When the reaction Si-H* + BMe3 → Si-BMe2* + CH4 (ligand exchange on a hydrogen-ended surface) on Si(100)-(2×1), with one H on each dimer atom (1.18 nm² cell) is calculated with HSE06-D3(BJ)//r2SCAN+rVV10 (remark: not checked against measurements), the E_act (adsorbed reactants → TS) is 0.92 eV, the saddle-point energy relative to the reactant asymptote is 0.56 eV, the ΔE‡_rev (adsorbed products → TS) is 1.00 eV and the effective barrier with desorption included (largest climb from any state to a later one along the reaction path) is 0.92 eV. We ran RPBE//r2SCAN+rVV10 on the reaction AsH2C(CH3)3(g) + CH3* → AsHC(CH3)3* + CH4(g) (exchange with a surface group; the molecule's H atom bonds to the surface group's C atom, and the rest of the molecule stays on the surface) at a surface In atom on otherwise clean InP(111)A-2×2 (a neighbouring P bears H, 1.80 nm² cell) (remark: not checked against measurements) and found that its barrier height referenced to the adsorbed state is 1.04 eV, its ΔETS with reactants at infinite separation as reference is 1.02 eV and its ΔE‡_rev (adsorbed products) is 1.74 eV. We ran rev-vdW-DF2 on r2SCAN+rVV10 geometries on the reaction S-S + NH3 → S-NH2 + H-S of one molecule with one S-S bond in amorphous GeS2 (mean over 3 typical bonds) (remark: barely checked against measurements; a learned potential made the glass; probably about 0.2 eV too low, to judge by coupled cluster on molecules; many such bonds gave no path; at some sites it includes the molecule's move from another atom, where it may react more easily) and found that its Ea (from the molecule's lowest state next to the bond) is 2.06 eV. We ran HSE06-D3(BJ)//r2SCAN+rVV10 with a CCSD(T) cluster correction on the etch step (*O)3Si(OCH3) + HF(g) + NH3(g) → (*O)2SiF(OCH3) + *OH + NH3(g) (HF breaking the Si-O back bond, with NH3 as the proton's relay) on α-cristobalite SiO2(101) with 4.9 × 10¹⁴ OCH3 cm⁻² (cell area 1.63 nm²) (remark: r2SCAN+rVV10 missed its lab check on barriers) and found that its E_act (adsorbed reactants → TS) is 1.05 eV, its saddle-point energy relative to the separated-reactant asymptote is 0.12 eV and its energy barrier for the reverse reaction, starting from an intermediate is 0.19 eV. We ran r2SCAN+rVV10 on the etch step *Al + *OH + HBr(g) → *Al-Br + H2O(g) (HBr turning OH into H2O) on alpha-Al2O3(0001) bearing 5.1 terminal OH/nm² and 5.1 bridging OH/nm² (cell area 1.37 nm²) (remark: not checked against measurements; a barrierless path may exist; a higher saddle may lie on the way; other bonds change too; the saddle covers only a later part of the step) and found that its ΔE‡ relative to the initial state of the path is 0.10 eV and its saddle-point energy relative to the separated-reactant asymptote is -0.88 eV. When the reaction Al(CH3)3(g) + NH2* → NH(Al(CH3)2)* + CH4(g) (exchange with a surface group; the two bonds swap partners) at a surface Al atom on otherwise adsorbate-free AlN(10-10) surface (co-adsorbed H on an adjacent N, slab supercell with 1.23 nm² surface area per side) is calculated with ωB97M-V//r2SCAN+rVV10 (remark: not checked against measurements), the barrier height referenced to the adsorbed state is 1.89 eV, the ΔETS with reactants at infinite separation as reference is -0.47 eV and the ΔE‡_rev (adsorbed products) is 2.51 eV. We ran HSE06-D3(BJ)//r2SCAN+rVV10 with a ωB97M-V cluster correction on the reaction N-Ti(NH2)(NMe2)2* + NH3 → N-Ti(NH2)2(NMe2)* + HNMe2 (co-reactant's ligand exchange; following N-H* + Ti(NMe2)4 → N-Ti(NMe2)3* + HNMe2 and then N-Ti(NMe2)3* + NH3 → N-Ti(NH2)(NMe2)2* + HNMe2; the grafted Ti is bonded to one NH of the surface) on β-Si3N4(0001) terminated with 6.0 NH2 and 6.0 NH groups per nm² (cell area 1.50 nm²) (remark: r2SCAN+rVV10 missed its lab check on barriers) and found that its E_act (adsorbed reactants → TS) is 1.08 eV, its saddle-point energy relative to the reactant asymptote is 0.75 eV, its ΔE‡_rev (adsorbed products → TS) is 0.45 eV and its effective barrier with desorption included (largest climb from any state to a later one along the reaction path) is 1.08 eV. We ran RPBE//r2SCAN+rVV10 on the reaction SiH2Cl* + H* → SiH2* + HCl(g) (elimination from an adsorbed fragment; the group's Cl leaves with the other site's H, and its Si atom bonds to that site) at an atom of a step's edge and a top atom bonded to it (Si-SiH2Cl and C-H) on 4H-polytype SiC, (000-1) surface with bilayer steps, remaining dangling bonds terminated by H (2.62 nm² supercell) (remark: not checked against measurements) and found that its barrier height is 2.77 eV, its ΔE‡_rev (adsorbed products) is 0.19 eV and its overall reaction barrier, maximum energy rise from any state to a subsequent state, including product desorption is 2.77 eV. When the reaction C5H5* + H* → CpH (ligand's removal by adsorbed hydrogen; following CpH → C5H5* + H*) on Ta(110) clean surface (1.23 nm² supercell) is calculated with rev-vdW-DF2//r2SCAN+rVV10 (remark: not checked against measurements), the barrier height is 1.07 eV and the overall reaction barrier, maximum energy rise from any state to a subsequent state, including product desorption is 3.85 eV. We ran RPBE//r2SCAN+rVV10 on the ligand transfer F* + TiCl4 → Cl* + TiFCl3, which hands Cl to the added Zr atom (originally bonded to 6 F; already with 1 Cl in place of as many F) on β-ZrF4(100) with one added ZrF4 unit (1.54 nm² cell) (remark: r2SCAN+rVV10 missed its lab check on barriers; a higher saddle may lie on the way; a lower path may exist; the saddle may be that of another motion) and found that its activation barrier from the start of the path is 0.38 eV, its saddle-point energy relative to the separated reactants is 1.11 eV, its barrier for the reverse step, starting from the adsorbed products is 0.57 eV and its overall activation energy with desorption included, taken as the largest climb from any state to a later one is 1.11 eV. We ran rev-vdW-DF2//r2SCAN+rVV10 on the reaction AsH2C(CH3)3(g) → AsHC(CH3)3* + H* (dissociative adsorption) at the two atoms of one dimer (bare Ge and bare Ge) on otherwise Cl-terminated Ge(001)-(2×1) (2.56 nm² supercell) (remark: r2SCAN+rVV10 missed its lab check on barriers) and found that its barrier height referenced to the adsorbed state is 1.01 eV, its ΔETS with reactants at infinite separation as reference is -0.66 eV and its activation energy of the reverse reaction is 0.88 eV. We ran rev-vdW-DF2//r2SCAN+rVV10 on the reaction W(CO)5* → W(CO)4* + CO* (further dissociation; following W(CO)6 → W(CO)5* + CO*; the grafted W is bonded to four Cu of the surface) on Cu(111) clean surface (0.88 nm² supercell) (remark: not checked against measurements) and found that its barrier height is 0.78 eV and its activation energy of the reverse reaction is 0.24 eV. When the ligand transfer Cl* + Sn(acac)2 → acac* + SnCl(acac), which hands acac to a top Ni atom (originally bonded to 5 Cl) on NiCl2(10-14) (1.44 nm² supercell) is calculated with RPBE//r2SCAN+rVV10 (remark: r2SCAN+rVV10 missed its lab check on barriers; a lower path may exist; crowded by its periodic images; no saddle was found; the barrier may be largely the molecule's release from another site), the E(TS) − E(adsorbed state) is -0.36 eV. We ran RPBE//r2SCAN+rVV10 on the reaction N2H4(g) + CH3* → N2H3* + CH4(g) (exchange with a surface group; the molecule's H atom bonds to the surface group's C atom, and the rest of the molecule stays on the surface) at a surface Ga atom on otherwise adsorbate-free GaN(10-10) surface (co-adsorbed H on an adjacent N, slab supercell with 1.32 nm² surface area per side) (remark: not checked against measurements) and found that its barrier height referenced to the adsorbed state is 1.83 eV, its ΔETS with reactants at infinite separation as reference is 0.63 eV and its ΔE‡_rev (adsorbed products) is 0.98 eV. When the reaction SiH2(NHtBu)2 → SiH2(NHtBu)* + NHtBu* (dissociative adsorption) on adsorbate-free TiN(100) (1.16 nm² supercell) is calculated with r2SCAN+rVV10 (remark: this method missed its lab check on barriers; a higher saddle may lie on the way; its electronic state is in doubt; the saddle may be that of another motion), the barrier height referenced to the adsorbed state is 1.29 eV, the ΔETS with reactants at infinite separation as reference is -1.25 eV, the activation energy of the reverse reaction is 0.08 eV and the overall reaction barrier, maximum energy rise from any state to a subsequent state is 1.29 eV. When the ligand transfer F* + Zn(CH3)2 → CH3* + ZnF(CH3), which hands CH3 to a top La atom (originally bonded to 9 F) on LaF3(0001) (1.33 nm² supercell) is calculated with ωB97M-V//r2SCAN+rVV10 (remark: r2SCAN+rVV10 missed its lab check on barriers; a lower path may exist), the E(TS) − E(adsorbed state) is 2.03 eV, the saddle-point energy relative to the separated reactants is 1.29 eV and the barrier for the reverse step, starting from the adsorbed products is 0.31 eV. We ran RPBE//r2SCAN+rVV10 on the reaction SiH3CH3(g) → SiH2CH3* + H* (dissociative adsorption; SiH2CH3 goes to the Ge atom and H to the Si atom) at the two atoms of one dimer (bare Si and bare Ge) on clean Si0.5Ge0.5(001)-2×1, strained to the lattice of Si (−2.0%) (2.36 nm² cell) (remark: r2SCAN+rVV10 missed its lab check on barriers; one random arrangement of the alloy) and found that its barrier height referenced to the adsorbed state is 0.33 eV, its ΔETS with reactants at infinite separation as reference is 0.43 eV, its activation energy of the reverse reaction is 1.56 eV and its overall reaction barrier, maximum energy rise from any state to a subsequent state is 0.43 eV. We ran r2SCAN+rVV10 on the reaction PH2* → PH* + H* (decomposition of an adsorbed fragment; the group's H moves to a surface Sb atom that is three or more bonds from its site, and its P atom bonds to a surface Ga atom that is two bonds from its site) at two bonded surface atoms (Ga-PH2 and Sb-H) on otherwise clean GaSb(110) (1.58 nm² cell) (remark: this method missed its lab check on barriers; the surface rearranged as it relaxed) and found that its barrier height is 1.77 eV and its activation energy of the reverse reaction is 0.15 eV. When the etch step CF3I(g) → CF3 (on 1 O) + I (on 2 Hf), with the surface's O-Hf and Hf-O formed, and O-Hf and Hf-O parted (CF3I breaking its C-I bond) on clean m-HfO2(001) (1.06 nm² supercell) is calculated with rev-vdW-DF2//r2SCAN+rVV10 (remark: not checked against measurements; the surface is metastable, as it has a lower form), the E(TS) − E(adsorbed state) is 1.58 eV, the saddle-point energy relative to the separated reactants is 0.99 eV, the activation energy of the reverse reaction is 3.56 eV and the overall activation energy, taken as the largest climb from any state to a later one is 1.58 eV. We ran HSE06-D3(BJ)//r2SCAN+rVV10 on the etch step *Zn + *SH + HCl(g) + H2O(g) → *Zn-Cl + H2O(g) + H2S(g) (HCl turning SH into H2S, with H2O as the proton's relay) on zinc-blende ZnS(110) with H2S at 1:1 to the top-layer Zn, one third of it dissociated into SH and H (1.22 nm² supercell) (remark: not checked against measurements; the reference surface relaxed to a lower form) and found that its E(TS) − E(adsorbed state) is 0.66 eV, its saddle-point energy relative to the separated reactants is -0.29 eV and its Ea,rev (from an intermediate) is 0.12 eV. We ran RPBE//r2SCAN+rVV10 on the reaction H2(g) + CH3* → H* + CH4(g) (exchange with a surface group; the molecule's H atom bonds to the surface group's C atom, and the rest of the molecule stays on the surface) at a surface In atom on otherwise adsorbate-free InSb(110) surface (co-adsorbed H on an adjacent Sb, slab supercell with 1.80 nm² surface area per side) (remark: not checked against measurements) and found that its barrier height referenced to the adsorbed state is 1.45 eV, its ΔETS with reactants at infinite separation as reference is 1.49 eV, its ΔE‡_rev (adsorbed products) is 1.69 eV and its overall reaction barrier, maximum energy rise from any state to a subsequent state, including product desorption is 1.49 eV. When the etch step O3(g) → O (on 1 Se) + O2 (near the surface, with no covalent bond to it) (O3 breaking its O-O bond) on WSe2 (monolayer) (1.51 nm² supercell) is calculated with r2SCAN+rVV10 (remark: not checked against measurements; a spin crossing wasn't calculated), the E(TS) − E(adsorbed state) is 0.70 eV, the saddle-point energy relative to the separated reactants is 0.36 eV and the overall activation energy, taken as the largest climb from any state to a later one is 0.70 eV. We ran r2SCAN+rVV10 on the etch step *Ti + *OH + HF(g) + NH3(g) → *Ti-F + H2O(g) + NH3(g) (HF turning OH into H2O, with NH3 as the proton's relay, with its F going to Ti) on SrO-terminated tetragonal SrTiO3(001), hydroxylated, bearing 3.3 μ2-OH between Sr pairs and 3.3 lattice OH per nm² (1.21 nm² supercell) (remark: not checked against measurements; a higher saddle may lie on the way; the saddle covers only a later part of the step; the surface is metastable, as it has a lower form) and found that its activation barrier from the start of the path is 1.19 eV and its saddle-point energy relative to the separated reactants is -1.20 eV. When the reaction CH3* + H* → CH4(g) (recombinative desorption) at neighbouring atoms of two dimers in one row (Ge-CH3 and Sn-H) on otherwise H-terminated Ge(001)-(2×1) (2.56 nm² supercell) is calculated with rev-vdW-DF2//r2SCAN+rVV10 (remark: r2SCAN+rVV10 missed its lab check on barriers), the barrier height is 1.94 eV and the ΔE‡_rev (adsorbed products) is 1.61 eV. When the reaction Al-O + NH3 → Al-NH2 + H-O of one molecule with one Al-O bond in LaAlO3 glass (at a representative 1.79 Å Al–O bond, with the attacked Al coordinated by 4 O, and the leaving O by 2 Al and 1 La at 93° and 126° to that bond) is calculated with r2SCAN+rVV10 (remark: barely checked against measurements; a learned potential made the glass; other bonds change too; probably about 0.2 eV too low, to judge by coupled cluster on molecules; the search is unsure in glasses with a metal; includes the molecule's move from another atom, where it may react more easily; the attacked bond doesn't fully break), the Ea (from the molecule's lowest state next to the bond) is 1.24 eV. When the reaction O-Sn(iPr)(NMe2)2* + H2O → O-Sn(iPr)(NMe2)(OH)* + HNMe2 (co-reactant's ligand exchange; following O-H* + Sn(iPr)(NMe2)3 → O-Sn(iPr)(NMe2)2* + HNMe2; the grafted Sn is bonded to one O and two OH of the surface) on hydroxylated (010) surface of β-Ga2O3 with terminal and bridging OH densities of 5.8 and 5.8 nm⁻², respectively (1.37 nm² supercell) is calculated with r2SCAN+rVV10 (remark: this method missed its lab check on barriers; a barrierless path may exist; a higher saddle may lie on the way; the barrier may be largely the molecule's release from another site; the reference surface relaxed to a lower form), the barrier height referenced to the adsorbed state is 0.98 eV, the ΔETS with reactants at infinite separation as reference is -0.12 eV and the ΔE‡_rev (adsorbed products) is 0.40 eV. When the etch step CF4(g) → CF3 (on 1 O) + F (on 1 W) (CF4 breaking its C-F bond) on clean m-WO3(001) (1.08 nm² supercell) is calculated with RPBE//r2SCAN+rVV10 (remark: not checked against measurements; a lower path may exist), the E(TS) − E(adsorbed state) is 2.85 eV, the saddle-point energy relative to the separated reactants is 3.14 eV, the Ea,rev (from an intermediate) is 2.27 eV and the overall activation energy, taken as the largest climb from any state to a later one is 3.14 eV. When the reaction O-H* + InMe3 → O-InMe2* + CH4 (first ligand exchange) on hydroxylated wurtzite ZnO(10-10), with 3.0 terminal OH, 3.0 bridging OH and 3.0 H2O per nm² (1.34 nm² cell) is calculated with rev-vdW-DF2//r2SCAN+rVV10 (remark: r2SCAN+rVV10 missed its lab check on barriers; other bonds change too), the barrier height referenced to the adsorbed state is 0.56 eV and the overall reaction barrier, maximum energy rise from any state to a subsequent state, including product desorption is 0.56 eV. When the reaction B-O + HCl → B-Cl + H-O of one molecule with one B-O bond in BSG (Si30B8O72, B:Si = 4:15) (at the bond giving the lowest saddle point located) is calculated with PBE0-D3(BJ) on r2SCAN+rVV10 geometries (remark: barely checked against measurements; the glass is a bond-switching model; probably about 0.2 eV too low, to judge by coupled cluster on molecules; the attacked bond doesn't fully break), the Ea (from the molecule's lowest state next to the bond) is 0.94 eV. When the reaction H* + H* → H2(g) (recombinative desorption) at two bonded surface atoms (Ga-H and Bi-H) on otherwise adsorbate-free GaAs(110) surface (1.35 nm² supercell) is calculated with rev-vdW-DF2//r2SCAN+rVV10 (remark: r2SCAN+rVV10 missed its lab check on barriers), the barrier height is 0.62 eV and the ΔE‡_rev (adsorbed products) is 1.26 eV. We ran r2SCAN on r2SCAN+rVV10 geometries on the reaction Si-Si + H2S → Si-SH + H-Si of one molecule with one Si-Si bond in amorphous H12Si108 (a-Si:H, 10 at.% H) (one 2.29 Å bond taken as representative, with the attacked Si bonded to 1 H and 3 Si and the leaving Si bonded to 4 Si at angles of 103°, 113° and 123° to the bond) (remark: barely checked against measurements; a learned potential made the glass; probably about 0.2 eV too low, to judge by coupled cluster on molecules; the attacked bond doesn't fully break) and found that its Ea (from the molecule's lowest state next to the bond) is 1.46 eV. When the reaction Si-N + HCl → Si-Cl + H-N of one molecule with one Si-N bond in Hf2Si2O5N2 glass (one reaction site chosen for its low-lying saddle point, scissile bond 1.7 Å, target Si with a first shell of 3 O and 1 N, leaving N with 2 Si and 2 Hf at 88°, 121° and 142° to the scissile bond) is calculated with PBE0-D3(BJ) on r2SCAN+rVV10 geometries (remark: barely checked against measurements; a learned potential made the glass; probably about 0.2 eV too low, to judge by coupled cluster on molecules; the search is unsure in glasses with a metal; the highest of 2 saddles; includes the molecule's move from another atom, where it may react more easily; the attacked bond doesn't fully break), the Ea (from the molecule's lowest state next to the bond) is 0.53 eV.